First-principles data

## In2GaN2Sb (P3m1)
DFT-PBEsol results
theoretical density: 6.773 g/cm^3
average nearest-neighbor distance: 2.194 angstrom
cell length a: 3.291 angstrom
lattice constant c: 23.48 angstrom
mean distance between the nitrogen site and the 4 closest atoms: 2.065 angstrom

## HgLa₄CaSe₈ (I-4, no. 82)
PET-MAD-S 1.6 (machine-learned potential) results
mean atomic volume: 27 A^3/atom

## Ca₂SbI (P3m1, no. 156)
PET-OMat-S (machine-learned potential) results
E_f: -1.3 eV per atom

## Eu3Ni4In4 (I-43m)
DFT-PBE results
DOS within ~0.4 eV of E_F: 1.459 states/eV per atom
DOS spin polarization near E_F: 58.39 %
largest local spin magnetic moment μ_spin: 6.738 μ_B

## Zr₂HfCN₂ (C2, no. 5), C2-ordered, unlike-pair fraction 50%
PET-OMAD-S (machine-learned potential) results
E_f: -1.7 eV per atom

## CuSn4 (Ccce), -1% biaxial strain in the (001) plane
DFT-PBE results
remark: doubtful
DOS within ~0.2 eV of E_F: 0.428 states/eV per atom

## Bi₂Cu₃ (P-3m1, no. 164)
PW91 results
DOS within ~0.2 eV of E_F: 0.410 states/eV per atom

## ordered Hf₀.₁₂₅Ti₀.₈₇₅Si (Pm, no. 6)
DFT-PBE results
DOS within ~0.4 eV of E_F: 0.392 states/eV per atom